Simulation summary

Within ωB97M-V/SMD//B3LYP-D4 with 12 explicit outer waters and a learned potential's vibrations, the aqueous conversion of [VO(HPO4)(H2O)4] (octahedral, doublet, ligand bound by 1 phosphoryl O, protonated at phosphoryl O) to [VO(HPO4)(H2O)2] (square pyramidal, doublet, ligand bound by 2 phosphoryl O, protonated at phosphoryl O) (balanced by liquid water; ligand, in any protonation state: phosphate) (remark: not checked against measurements; unsure by about 10 kJ/mol) is found to have a standard free energy change ΔG° at 25 °C of 24.0 kJ mol⁻¹.

Within ωB97M-V/SMD//B3LYP-D4 with no outer waters, the aqueous conversion of [Sc(C6H5O7)(H2O)4] (distorted pentagonal bipyramidal, singlet, ligand bound by 1 alcohol O and 2 carboxyl O, protonated at carboxyl O) to [Sc(C6H5O7)(H2O)5] (square antiprismatic, singlet, ligand bound by 1 alcohol OH and 2 carboxyl O, protonated at coordinated alcohol O) (balanced by liquid water; ligand, in any protonation state: citrate) (remark: not checked against measurements) is found to have a standard free energy change ΔG° at 25 °C of 26.0 kJ mol⁻¹.

Within LC-ωPBE-D3(BJ)/SMD//B3LYP-D4 with no outer waters, the aqueous conversion of [Ge(C3H2O4)2(OH)(H2O)]⁻ (octahedral, singlet, ligand bound by 4 carboxyl O) to [Ge(C3H2O4)(C3H3O4)(OH)2]⁻ (trigonal bipyramidal, singlet, ligand bound by 3 carboxyl O, protonated at carboxyl O) (balanced by liquid water; ligand, in any protonation state: malonate) (remark: not checked against measurements) is found to have a standard free energy change ΔG° at 25 °C of 4.3 kJ mol⁻¹.

Within ωB97M-V/SMD//B3LYP-D4 with 12 explicit outer waters and a learned potential's vibrations, the aqueous conversion of [Fe(C4H4O6)(OH)(H2O)4]⁻ (octahedral, quintet, ligand bound by 1 carboxyl O, protonated at alcohol O ×2) to [Fe(C4H4O6)(OH)(H2O)3]⁻ (trigonal bipyramidal, quintet, ligand bound by 1 carboxyl O, protonated at alcohol O ×2) (balanced by liquid water; ligand, in any protonation state: L-tartrate) (remark: not checked against measurements; unsure by about 10 kJ/mol) is found to have a standard free energy change ΔG° at 25 °C of 11.0 kJ mol⁻¹.

the aqueous conversion of [Hg(C3H4N2)2(H2O)2]²⁺ (distorted seesaw, singlet, ligand bound by 2 ring N, protonated at ring N ×2) to [Hg(C3H4N2)2]²⁺ (linear, singlet, ligand bound by 2 ring N, protonated at ring N ×2) (balanced by liquid water; ligand, in any protonation state: pyrazole) was studied in PBE0-D3(BJ)/SMD//B3LYP-D4 with no outer waters (remark: not checked against measurements), where its standard free energy change ΔG° at 25 °C equals 7.6 kJ mol⁻¹.

Within r2SCAN-D4/SMD//B3LYP-D4 with no outer waters, the aqueous conversion of [Mn(C3H4N2)2(H2O)5]²⁺ (pentagonal bipyramidal, sextet, ligand bound by 2 ring N, protonated at ring N ×2) to [Mn(C3H4N2)2(H2O)3]²⁺ (trigonal bipyramidal, sextet, ligand bound by 2 ring N, protonated at ring N ×2) (balanced by liquid water; ligand, in any protonation state: pyrazole) (remark: not checked against measurements) is found to have a standard free energy change ΔG° at 25 °C of -5.0 kJ mol⁻¹.

the aqueous conversion of [Zn(C2H8N2)3]²⁺ (octahedral, singlet, ligand bound by 6 amine N) to [Zn(C2H8N2)3(H2O)]²⁺ (octahedral, singlet, ligand bound by 5 amine N) (balanced by liquid water; ligand, in any protonation state: ethylenediamine) was studied in ωB97M-V/SMD//B3LYP-D4 with no outer waters (remark: not checked against measurements), where its standard free energy change ΔG° at 25 °C equals 30.8 kJ mol⁻¹.

the aqueous conversion of [As(H2PO4)2(OH)4]⁻ (octahedral, singlet, ligand bound by 2 phosphoryl O, protonated at phosphoryl O ×4) to [As(HPO4)(H2PO4)(OH)3]⁻ (trigonal bipyramidal, singlet, ligand bound by 2 phosphoryl O, protonated at phosphoryl O ×3) (balanced by liquid water; ligand, in any protonation state: phosphate) was studied in LC-ωPBE-D3(BJ)/SMD//B3LYP-D4 with no outer waters (remark: not checked against measurements), where its standard free energy change ΔG° at 25 °C equals 13.7 kJ mol⁻¹.

the aqueous conversion of [Mn(C6H6O7)(H2O)3] (octahedral, sextet, ligand bound by 1 alcohol OH and 2 carboxyl O, protonated at carboxyl O and coordinated alcohol O) to [Mn(C6H6O7)(H2O)4] (octahedral, sextet, ligand bound by 1 alcohol OH and 1 carboxyl O, protonated at carboxyl O and coordinated alcohol O) (balanced by liquid water; ligand, in any protonation state: citrate) was studied in PBE0-D3(BJ)/SMD//B3LYP-D4 with no outer waters (remark: not checked against measurements), where its standard free energy change ΔG° at 25 °C equals 12.7 kJ mol⁻¹.

the aqueous conversion of [Zr(C3H2O4)(OH)(H2O)4]⁺ (distorted pentagonal bipyramidal, singlet, ligand bound by 2 carboxyl O) to [Zr(C3H2O4)(OH)(H2O)5]⁺ (dodecahedral, singlet, ligand bound by 2 carboxyl O) (balanced by liquid water; ligand, in any protonation state: malonate) was studied in r2SCAN-D4/SMD//B3LYP-D4 with no outer waters (remark: not checked against measurements), where its standard free energy change ΔG° at 25 °C equals 14.0 kJ mol⁻¹.

the aqueous conversion of [Ge(HPO4)(H2PO4)(OH)3(H2O)]²⁻ (octahedral, singlet, ligand bound by 2 phosphoryl O, protonated at phosphoryl O ×3) to [Ge(HPO4)2(OH)2]²⁻ (tetrahedral, singlet, ligand bound by 2 phosphoryl O, protonated at phosphoryl O ×2) (balanced by liquid water; ligand, in any protonation state: phosphate) was studied in ωB97M-V/SMD//B3LYP-D4 with no outer waters (remark: not checked against measurements), where its standard free energy change ΔG° at 25 °C equals -16.3 kJ mol⁻¹.

Within r2SCAN-D4/SMD//B3LYP-D4 with no outer waters, the aqueous conversion of [In(C6H5N3)2(H2O)4]³⁺ (octahedral, singlet, ligand bound by 2 ring N, protonated at ring N ×2) to [In(C6H5N3)2(H2O)5]³⁺ (pentagonal bipyramidal, singlet, ligand bound by 2 ring N, protonated at ring N ×2) (balanced by liquid water; ligand, in any protonation state: benzotriazole) (remark: not checked against measurements) is found to have a standard free energy change ΔG° at 25 °C of 16.7 kJ mol⁻¹.

the aqueous conversion of [Cu(C4H4O4)(H2O)]⁻ (distorted T-shaped, singlet, ligand bound by 2 carboxyl O) to [Cu(C4H5O4)(OH)]⁻ (linear, singlet, ligand bound by 1 carboxyl O, protonated at carboxyl O) (balanced by liquid water; ligand, in any protonation state: succinate) was studied in r2SCAN-D4/SMD//B3LYP-D4 with no outer waters (remark: not checked against measurements), where its standard free energy change ΔG° at 25 °C equals -6.7 kJ mol⁻¹.

the aqueous conversion of [Sc(C6H5O2)(H2O)6]²⁺ (pentagonal bipyramidal, singlet, ligand bound by 1 phenolic O, protonated at phenolic O) to [Sc(C6H5O2)(H2O)6]²⁺ (capped trigonal prismatic, singlet, ligand bound by 1 phenolic O, protonated at phenolic O) (ligand, in any protonation state: catecholate) was studied in ωB97M-V/SMD//B3LYP-D4 with 12 explicit outer waters and a learned potential's vibrations (remark: not checked against measurements; unsure by about 10 kJ/mol), where its standard free energy change ΔG° at 25 °C equals 12.0 kJ mol⁻¹.

the aqueous conversion of [TiO(C2H3NO2)(OH)2]²⁻ (distorted square pyramidal, singlet, ligand bound by 1 O on N and 1 carbonyl O) to [Ti(C2H3NO2)(OH)4]²⁻ (octahedral, singlet, ligand bound by 1 O on N and 1 carbonyl O) (balanced by liquid water; ligand, in any protonation state: acetohydroxamate) was studied in ωB97M-V/SMD//B3LYP-D4 with no outer waters (remark: not checked against measurements), where its standard free energy change ΔG° at 25 °C equals 12.6 kJ mol⁻¹.

the aqueous conversion of [Mo(H3SiO4)(OH)3(H2O)] (trigonal bipyramidal, triplet, ligand bound by 1 O, protonated at O ×3) to [MoO(H3SiO4)(OH)(H2O)3] (octahedral, singlet, ligand bound by 1 O, protonated at O ×3) (balanced by liquid water; ligand, in any protonation state: silicate) was studied in LC-ωPBE-D3(BJ)/SMD//B3LYP-D4 with no outer waters (remark: not checked against measurements), where its standard free energy change ΔG° at 25 °C equals 58.1 kJ mol⁻¹.

Within ωB97M-V/SMD//B3LYP-D4 with no outer waters, the aqueous conversion of [Zr(HPO4)(OH)(H2O)4]⁺ (pentagonal bipyramidal, singlet, ligand bound by 2 phosphoryl O, protonated at phosphoryl O) to [Zr(HPO4)(OH)(H2O)5]⁺ (dodecahedral, singlet, ligand bound by 2 phosphoryl O, protonated at phosphoryl O) (balanced by liquid water; ligand, in any protonation state: phosphate) (remark: not checked against measurements) is found to have a standard free energy change ΔG° at 25 °C of 18.0 kJ mol⁻¹.

Within LC-ωPBE-D3(BJ)/SMD//B3LYP-D4 with no outer waters, the aqueous conversion of [Fe(C4H5O6)(H2O)4]⁺ (octahedral, quintet, ligand bound by 1 alcohol OH and 1 carboxyl O, protonated at alcohol O, carboxyl O and coordinated alcohol O) to [Fe(C4H5O6)(H2O)5]⁺ (octahedral, quintet, ligand bound by 1 carboxyl O, protonated at alcohol O ×2 and carboxyl O) (balanced by liquid water; ligand, in any protonation state: L-tartrate) (remark: not checked against measurements) is found to have a standard free energy change ΔG° at 25 °C of 8.6 kJ mol⁻¹.

the aqueous conversion of [Bi(NH2OH)2(H2O)6]³⁺ (distorted dodecahedral, singlet, ligand bound by 2 O on N, protonated at amine N ×2) to [Bi(NH2OH)2(H2O)4]³⁺ (octahedral, singlet, ligand bound by 2 O on N, protonated at amine N ×2) (balanced by liquid water; ligand, in any protonation state: hydroxylamine) was studied in r2SCAN-D4/SMD//B3LYP-D4 with no outer waters (remark: not checked against measurements), where its standard free energy change ΔG° at 25 °C equals 2.0 kJ mol⁻¹.

Within ωB97M-V/SMD//B3LYP-D4 with no outer waters, the aqueous conversion of [Fe(C6H4O2)(OH)(H2O)2]⁻ (distorted trigonal bipyramidal, quintet, ligand bound by 2 phenolic O) to [Fe(C6H4O2)(OH)]⁻ (trigonal planar, quintet, ligand bound by 2 phenolic O) (balanced by liquid water; ligand, in any protonation state: catecholate) (remark: not checked against measurements) is found to have a standard free energy change ΔG° at 25 °C of 8.6 kJ mol⁻¹.

the aqueous conversion of [Cu(C6H18N4)(H2O)]²⁺ (square pyramidal, doublet, ligand bound by 4 amine N) to [Cu(C6H18N4)]²⁺ (square planar, doublet, ligand bound by 4 amine N) (balanced by liquid water; ligand, in any protonation state: triethylenetetramine) was studied in LC-ωPBE-D3(BJ)/SMD//B3LYP-D4 with no outer waters (remark: not checked against measurements), where its standard free energy change ΔG° at 25 °C equals 1.5 kJ mol⁻¹.

Within PBE0-D3(BJ)/SMD//B3LYP-D4 with no outer waters, the aqueous conversion of [CeF2(OH)(H2O)5]⁺ (dodecahedral, singlet) to [CeF2(OH)(H2O)4]⁺ (capped trigonal prismatic, singlet) (balanced with H2O(l)) (remark: not checked against measurements) is found to have a standard free energy change ΔG° at 25 °C of -6.2 kJ mol⁻¹.

Within PBE0-D3(BJ)/SMD//B3LYP-D4 with no outer waters, the aqueous conversion of [Ce(C3H5O3)(H2O)7]²⁺ (tricapped trigonal prismatic, doublet, ligand bound by 1 alcohol OH and 1 carboxyl O, protonated at coordinated alcohol O) to [Ce(C3H5O3)(H2O)7]²⁺ (square antiprismatic, doublet, ligand bound by 1 carboxyl O, protonated at alcohol O) (ligand, in any protonation state: L-lactate) (remark: not checked against measurements) is found to have a standard free energy change ΔG° at 25 °C of 1.3 kJ mol⁻¹.

Within PBE0-D3(BJ)/SMD//B3LYP-D4 with no outer waters, the aqueous conversion of [Pb(C2H3O2)(OH)(H2O)] (roughly seesaw, singlet, ligand bound by 2 carboxyl O) to [Pb(C2H3O2)(OH)(H2O)2] (square pyramidal, singlet, ligand bound by 2 carboxyl O) (balanced by liquid water; ligand, in any protonation state: acetate) (remark: not checked against measurements) is found to have a standard free energy change ΔG° at 25 °C of 9.8 kJ mol⁻¹.

Within PBE0-D3(BJ)/SMD//B3LYP-D4 with no outer waters, the aqueous conversion of [Au(C3H3O4)(H2O)3]²⁺ (square planar, singlet, ligand bound by 1 carboxyl O, protonated at carboxyl O) to [Au(C3H4O4)(OH)(H2O)]²⁺ (square planar, singlet, ligand bound by 2 carboxyl O, protonated at carboxyl O ×2) (balanced by liquid water; ligand, in any protonation state: malonate) (remark: not checked against measurements) is found to have a standard free energy change ΔG° at 25 °C of 7.6 kJ mol⁻¹.

the aqueous conversion of [Mo(C6H6O7)(OH)2(H2O)] (distorted octahedral, triplet, ligand bound by 1 alcohol OH and 2 carboxyl O, protonated at carboxyl O and coordinated alcohol O) to [MoO(C6H6O7)(H2O)3] (octahedral, singlet, ligand bound by 1 alcohol O and 1 carboxyl O, protonated at carboxyl O ×2) (balanced by liquid water; ligand, in any protonation state: citrate) was studied in r2SCAN-D4/SMD//B3LYP-D4 with no outer waters (remark: not checked against measurements), where its standard free energy change ΔG° at 25 °C equals 34.5 kJ mol⁻¹.

the aqueous conversion of [In(C3H7NO2)(OH)(H2O)4]²⁺ (octahedral, singlet, ligand bound by 1 carboxyl O, protonated at amine N) to [In(C3H6NO2)(H2O)4]²⁺ (octahedral, singlet, ligand bound by 1 amine N and 1 carboxyl O) (balanced by liquid water; ligand, in any protonation state: L-alaninate) was studied in ωB97M-V/SMD//B3LYP-D4 with 12 explicit outer waters and a learned potential's vibrations (remark: not checked against measurements; unsure by about 10 kJ/mol; a structure keeps a stray imaginary mode), where its standard free energy change ΔG° at 25 °C equals 5.0 kJ mol⁻¹.

the aqueous conversion of [La(SO4)(H2O)8]⁺ (capped square antiprismatic, singlet, ligand bound by 1 sulfuryl O) to [La(SO4)(H2O)7]⁺ (square antiprismatic, singlet, ligand bound by 1 sulfuryl O) (balanced by liquid water; ligand, in any protonation state: sulfate) was studied in PBE0-D3(BJ)/SMD//B3LYP-D4 with no outer waters (remark: not checked against measurements), where its standard free energy change ΔG° at 25 °C equals -9.1 kJ mol⁻¹.

Within ωB97M-V/SMD//B3LYP-D4 with no outer waters, the aqueous conversion of [Cu(C3H4N2)2(OH)(H2O)2]⁺ (square pyramidal, doublet, ligand bound by 2 ring N, protonated at ring N ×2) to [Cu(C3H4N2)2(OH)(H2O)]⁺ (square planar, doublet, ligand bound by 2 ring N, protonated at ring N ×2) (balanced by liquid water; ligand, in any protonation state: pyrazole) (remark: not checked against measurements) is found to have a standard free energy change ΔG° at 25 °C of 5.1 kJ mol⁻¹.

the aqueous conversion of [SnCl2(H2O)] (trigonal pyramidal, singlet) to [SnCl2(H2O)2] (seesaw, singlet) (balanced by liquid water) was studied in PBE0-D3(BJ)/SMD//B3LYP-D4 with no outer waters (remark: not checked against measurements), where its standard free energy change ΔG° at 25 °C equals 3.5 kJ mol⁻¹.

Within ωB97M-V/SMD//B3LYP-D4 with 12 explicit outer waters and a learned potential's vibrations, the aqueous conversion of [CeF3(OH)(H2O)3]⁻ (capped octahedral, doublet) to [CeF3(OH)(H2O)2]⁻ (octahedral, doublet) (balanced with H2O(l)) (remark: not checked against measurements; unsure by about 10 kJ/mol) is found to have a standard free energy change ΔG° at 25 °C of 5.0 kJ mol⁻¹.

the aqueous conversion of [TaO(C2H3O2)2(OH)2(H2O)]⁻ (distorted octahedral, singlet, ligand bound by 2 carboxyl O) to [TaO(C2H3O2)2(OH)2]⁻ (pentagonal bipyramidal, singlet, ligand bound by 4 carboxyl O) (balanced by liquid water; ligand, in any protonation state: acetate) was studied in r2SCAN-D4/SMD//B3LYP-D4 with no outer waters (remark: not checked against measurements), where its standard free energy change ΔG° at 25 °C equals 4.8 kJ mol⁻¹.